First-principles data

orthorhombic Mn2FePtNi4 (Cmmm) by DFT (r2SCAN) -> DOS near E_F (about ±0.4 eV) 0.518 states/eV per atom, degree of spin polarisation around E_F -35.99 %, G_Hill 83.14 GPa, E_VRH 216.9 GPa, maximum spin magnetic moment on a single atom 3.750 μ_B, E_mix (ref. Mn3PtNi4 and Fe3PtNi4, both Cmmm) 5.608 meV/atom
TiAl2 (I41/amd), Mo substituting for Al (next to 8 Al and 4 Ti), 1 in 16 by hybrid DFT (HSE06) -> DOS near E_F (about ±0.4 eV) 0.362 states/eV per atom
tetragonal Pt4GaSn (P4/mmm) by r2SCAN+SOC -> DOS near E_F (about ±0.4 eV) 0.342 states/eV per atom
tetragonal MgRu2Ge2 (I4/mmm) by HSEsol -> DOS near E_F (about ±0.4 eV) 0.192 states/eV per atom
Fe3Pd5 (Cmmm), neutral Pd vacancy (site 1 of 3), 32-atom cell by DFT (PBEsol) -> DOS near E_F (about ±0.4 eV) 0.870 states/eV per atom, degree of spin polarisation around E_F -57.30 %, net spin magnetisation per cell 42.9 μ_B, maximum spin magnetic moment on a single atom 3.162 μ_B
hexagonal scandium monoselenide(11-20) slab (P63/mmc), 7.5 Å thin film by DFT (LDA) -> DOS near E_F (about ±0.4 eV) 0.863 states/eV per atom
monoclinic Zr3Ti4NiSi8 (Pm), neutral Ti-site vacancy (V_Ti) (7-fold site), 32-atom simulation cell by r2SCAN+SOC -> DOS near E_F (about ±0.4 eV) 0.493 states/eV per atom
rhombohedral TiTaCo3Cu (R3m), W on the Ti site (W_Ti), 1 in every 4 substituted by optB86b-vdW -> DOS near E_F (about ±0.4 eV) 1.327 states/eV per atom
YScZn6 (P4/mmm), Ag substituting for Zn (next to 2 Sc, 2 Y and 10 Zn), 1 in 24 by hybrid DFT (HSE06) -> DOS near E_F (about ±0.4 eV) 0.242 states/eV per atom
rhombohedral Al2AsSb (R-3m) by GAM -> DOS near E_F (about ±0.4 eV) 0.382 states/eV per atom
triclinic YZrSe3 (P-1), neutral Y-site vacancy (V_Y), 30-atom simulation cell by DFT (PBEsol) -> DOS near E_F (about ±0.4 eV) 0.365 states/eV per atom
orthorhombic HfNbTi2O8 (C222), neutral O self-interstitial (O_i), 36-atom simulation cell by DFT (r2SCAN) -> DOS near E_F (about ±0.4 eV) 0.258 states/eV per atom, degree of spin polarisation around E_F 32.16 %, net spin magnetisation per cell 0.951 μ_B, maximum spin magnetic moment on a single atom 0.181 μ_B
rhombohedral Ti4MoC5 (R-3m), Zr on the Ti site (Zr_Ti) (site 1 of 2), x_Zr = 8.33% by DFT (r2SCAN) (remark: doubtful: the cell may not be fully relaxed) -> DOS near E_F (about ±0.4 eV) 0.247 states/eV per atom
CdI2-type zirconium(IV) telluride, Ca on the Zr site (Ca_Zr), 1 in every 9 substituted by TM (remark: doubtful) -> DOS near E_F (about ±0.4 eV) 0.294 states/eV per atom
monoclinic LaY2ScP4 (P2/m), neutral Sc-site vacancy (V_Sc), 32-atom simulation cell by DFT (r2SCAN) -> DOS near E_F (about ±0.4 eV) 0.349 states/eV per atom
1T-vanadium(IV) sulfide, Te on the vanadium site (Te_V), x_Te = 25% by rVV10+SOC -> DOS near E_F (about ±0.4 eV) 0.433 states/eV per atom, net spin magnetisation per cell 3 μ_B, maximum spin magnetic moment on a single atom 1.094 μ_B, highest atom-resolved orbital moment m_L in absolute value 0.015 μ_B
cubic LaPt4Zn (F-43m), neutral La-site vacancy (V_La), 24-atom simulation cell by GAM -> DOS near E_F (about ±0.4 eV) 0.652 states/eV per atom
tetragonal NpFe4Al8 (I4/mmm) by r2SCAN+SOC -> DOS near E_F (about ±0.4 eV) 0.605 states/eV per atom, maximum spin magnetic moment on a single atom 3.133 μ_B, highest atom-resolved orbital moment m_L in absolute value 1.572 μ_B
tetragonal RhPt2CuNi4 (I4/mmm) by hybrid DFT (HSE06) -> DOS near E_F (about ±0.4 eV) 0.409 states/eV per atom, degree of spin polarisation around E_F -35.19 %, maximum spin magnetic moment on a single atom 1.194 μ_B
orthorhombic YPd2Ga (Pnma) by optPBE-vdW -> DOS near E_F (about ±0.4 eV) 0.514 states/eV per atom
trigonal Ba3Fe2ZnO9 (P-3m1) by DFT (PBEsol) -> DOS near E_F (about ±0.4 eV) 0.333 states/eV per atom, degree of spin polarisation around E_F -12.39 %, maximum spin magnetic moment on a single atom 2.295 μ_B
lacunar spinel V4GeSe8 by LDA+SOC -> DOS near E_F (about ±0.4 eV) 0.723 states/eV per atom, maximum spin magnetic moment on a single atom 0.426 μ_B, highest atom-resolved orbital moment m_L in absolute value 0.018 μ_B
cubic Cr6IrRh (Pm-3) by revTPSS -> DOS near E_F (about ±0.4 eV) 1.402 states/eV per atom
Pd4BiSe (C2/m), Ag substituting for Pd (next to 1 Bi, 7 Pd and 3 Se), 1 in 16 by DFT (r2SCAN) -> DOS near E_F (about ±0.4 eV) 0.476 states/eV per atom
hexagonal Hf6CuGa2 (P-62m), neutral Ga-site vacancy (V_Ga), 27-atom simulation cell by optB86b-vdW -> DOS near E_F (about ±0.4 eV) 0.996 states/eV per atom
rhombohedral Sc8CAs3S3 (R-3m), Si on the As site (Si_As), 1 in every 6 substituted by HISS -> DOS near E_F (about ±0.4 eV) 0.395 states/eV per atom
Ti2MoAl5 (P4/mmm) by r2SCAN+SOC -> DOS near E_F (about ±0.4 eV) 0.608 states/eV per atom
Ca5GaGe2 (I4/mcm), Sb substituting for Ge, 1 in 8 by DFT (PBEsol) -> DOS near E_F (about ±0.4 eV) 0.608 states/eV per atom
B6N5P (Pmm2), neutral B vacancy (site 4 of 4), 48-atom cell by DFT (PBEsol) -> DOS near E_F (about ±0.4 eV) 0.069 states/eV per atom
hexagonal MoIr6Rh (P-6m2), neutral N interstitial (N_i), 24-atom simulation cell by MS-B86bl -> DOS near E_F (about ±0.4 eV) 0.885 states/eV per atom
orthorhombic MgFeCr4O8 (Imm2), neutral Cr-site vacancy (V_Cr) (site 2 of 2), 28-atom simulation cell by DFT (r2SCAN) -> DOS near E_F (about ±0.4 eV) 0.160 states/eV per atom, degree of spin polarisation around E_F 57.73 %, net spin magnetisation per cell 12 μ_B, maximum spin magnetic moment on a single atom 3.784 μ_B
tantalum carbosulfide, Nb on the Ta site (Nb_Ta) in a sheet, 1 in every 14 substituted by DFT (LDA) -> DOS near E_F (about ±0.4 eV) 0.277 states/eV per atom